| compound | space group | case | theory | remark | eigenvalue of A(²⁹Si) closest to zero [MHz] | median-magnitude eigenvalue of A(²⁹Si) [MHz] | silicon-29 hyperfine interaction along the principal axis of strongest coupling [MHz] |
|---|---|---|---|---|---|---|---|
| Si | - | Au_Si–Bi_Si, charge +1, spin 3/2, about C3v symmetry, nucleus: Si with 4 Si at 2.35 to 2.36 Å, 5.92 Å from the atom with the most spin, mean of 6 alike | HSE06 hybrid DFT | the ground state is unsure; the isotropic part lacks core polarization | -4.11 | -4.25 | -8.67 |
| beta-Si3N4 | - | C_N–Si_N, charge -1, spin 1/2, on the N site with 3 Si at a mean 1.73 Å and the N site with 3 Si at a mean 1.73 Å, about C1 symmetry, nucleus: Si with 3 N at 1.74 to 1.79 Å and 1 C at 1.86 Å, 2.79 Å from the atom with the most spin | HSE06 hybrid DFT | this charge is never the stable one; the isotropic part lacks core polarization | -8.21 | -8.53 | -22.6 |
| 4H-SiC | P6_3mc, No. 186 | pair made of P incorporated on the C sublattice and vanadium incorporated on the Si sublattice, 4H polytype, charge +1, spin 1/2, on the quasi-cubic site of C and the quasi-cubic site of Si, about Cs symmetry, nucleus: Si with 4 C at 1.86 to 1.93 Å, 2.69 Å from the atom with the most spin, mean of 2 alike | HSE06 hybrid DFT | the isotropic part lacks core polarization | -26.3 | -27.3 | -30.5 |
| sinoite (Si2N2O) | - | Al_Si–Al_Si, charge 0, spin 1, about C1 symmetry, nucleus: Si with 1 O at 1.61 Å and 3 N at 1.67 to 1.77 Å, 3.38 Å from the atom with the most spin | HSE06 hybrid DFT | the isotropic part lacks core polarization | 13.1 | 13.8 | 14.4 |